DFT results

At the RPBE level, Ni at the Σ17 (410)[001] symmetric tilt grain boundary in fcc Cu (1.26 solute atoms/nm²) (remark: the same calculation in r2SCAN missed its lab check; the solute's site lies off the boundary plane) shows a strongest-binding-site segregation energy, relative to the most stable site in bulk Cu (negative if bound) of 0.00 eV.